RbZn<sub>2</sub>VMoO<sub>8</sub> (20-1) surface in P2<sub>1</sub>/c, No. 14, on: cation | DFT (r2SCAN) | ΔE<sub>ads</sub>(H<sub>2</sub>O) at a metal/metalloid cation site: -0.76 eV | ΔE<sub>ads</sub>(NH<sub>3</sub>) at a metal/metalloid cation site: -1.13 eV | E<sub>ads</sub>(H<sub>2</sub>O) − E<sub>ads</sub>(NH<sub>3</sub>) on a metal or metalloid ion: 0.37 eV